First-principles data

PtO2 (space group P63mc)
functional: r2SCAN and r2SCAN+rVV10
remark: signs depend on the cell's orientation
electronic part of the linear electro-optic coefficient r33: 0.95 pm/V
electronic part of the linear electro-optic coefficient r51: 0.59 pm/V
electronic part of the linear electro-optic coefficient r13: 0.22 pm/V